First-principles data

Q: What does DFT-r2SCAN give for Sr2VN3 [C2/c]?
A: The V/N is 16.0 Å^3/atom.

Task: estimate the DFT-HSE06 result for hexagonal bismuth chloride [P6₃22, no. 182].
Answer: calculated band gap 3.09 eV